DFT results

Within DFT-r2SCAN, a neutral Sr vacancy in Sr3Ag4Sn4 [Immm] is found to have a vacancy-induced change in total magnetic moment of 0.00 μB. Within DFT-r2SCAN, a neutral Pt vacancy in La2NiPt [Amm2] is found to have a vacancy-induced change in total magnetic moment of 0.00 μB. Within r2SCAN+rVV10, a neutral Ag-site vacancy in Ag1 Po2 Sc1 [P-3m1] is found to have a vacancy-induced change in total magnetic moment of 0.00 μB. Within DFT-r2SCAN, a neutral S vacancy in Ni6SiS2 [I-4m2] is found to have a vacancy-induced change in total magnetic moment of 1.85 μB.